1. NiGa in P6/mmm, (20-21)-oriented surface, no spin: r2SCAN WF 4.62 eV
2. A15 Nb3In, (211)-oriented surface: r2SCAN WF 4.01 eV
3. WFe5B2 in I4/mcm, (001)-oriented surface: r2SCAN WF 3.87 eV
4. bismuth antimonide in C2/m, (100)-oriented surface: r2SCAN+D4 WF 4.07 eV
5. Zr2Nb4Mn7 in R-3m, (10-11)-oriented surface, no spin: PBEsol WF 3.79 eV
6. TaFe2 in Fd-3m, (210)-oriented surface: r2SCAN WF 4.00 eV
7. Cr4InGeC2 in P63/mmc, (10-10)-oriented surface: r2SCAN WF 4.31 eV
8. LuMnAsTe in P4/nmm, (001)-oriented surface: r2SCAN+rVV10 WF 4.10 eV
9. Ca2MnRuO6 in P21/c, (100)-oriented surface: r2SCAN WF 4.67 eV
10. CoPd5Si2 in P21/m, (010) surface: r2SCAN WF 4.33 eV
11. CoNiB in Fmmm, (311) surface: r2SCAN WF 5.03 eV
12. TiNb4Te2S6 in P-1, (01-1)-oriented surface: r2SCAN WF 4.83 eV
13. LaHg2 in P6/mmm, (11-22)-oriented surface: r2SCAN WF 3.30 eV
14. Ni2Th7N5 in Cmmm, (101)-oriented surface, no spin: r2SCAN WF 2.60 eV
15. L12 HfPt3, (111)-oriented surface: r2SCAN WF 5.16 eV
16. Ti4Co2Pd3Sn4 in P42/nmc, (102) surface: r2SCAN WF 4.14 eV